Computed values

At the MS-B86bl level, Mg3Sn3S2Se4 (P-3m1) (remark: doubtful: it includes the strain energy of another functional's geometry) shows an E_form of -0.79 eV/atom.
At the r²SCAN level, W2CuRuIr2Rh2 (C222) shows an E_form of -0.17 eV/atom.
At the PBEsol level, Au₄Se₄Br₃F (P1, triclinic) shows an E_form of -0.25 eV/atom.
At the r²SCAN level, Ti6N (Cmmm) shows an E_form of -0.60 eV/atom.
At the PBEsol level, Sr₂Au₂CoO₂S₂ (I4/mmm, tetragonal) shows an E_form of -1.23 eV/atom.
According to WC, LuNbO₄ (lutetium niobate) (P2/c, monoclinic) (remark: doubtful: it includes the strain energy of another functional's geometry) has an E_form of -3.22 eV/atom.
At the MACE-MPA-0 (machine-learned potential) level, Pt₄AgTiCu₄ (Pmmm, orthorhombic) shows an E_form of -0.34 eV/atom.
According to LDA, CsSnBr₃ (cesium tin bromide) (R-3c, rhombohedral) has an E_form of -1.62 eV/atom.